Simulation summary

GGA-PBE predicts that the tetragonal Pb<sub>2</sub>Rh(101) surface (I4/mcm) (11.0 Å film) has a work function of 3.98 eV.

r²SCAN gives cubic ordered Ca<sub>0.75</sub>Sr<sub>0.25</sub> (Pm-3m) a density of states within about 0.4 eV of the Fermi level of 1.110 states/eV per atom.

PET-OMat-S (machine-learned potential) gives a neutral tungsten antisite on the molybdenum site in orthorhombic ordered W<sub>0.5</sub>Mo<sub>0.5</sub>Si<sub>2</sub> (Cmme) (36-atom cell, from the pure elements) a formation energy of 0.47 eV.

GGA-PBEsol gives the monoclinic NiTe<sub>4</sub>V(010) surface (P2<sub>1</sub>/m) (7.2 Å film) a mean distance to the nearest neighbour of 2.490 Å, a distance between the film's outermost nuclei of 5.815 Å and a shortest distance between two atoms of 2.405 Å.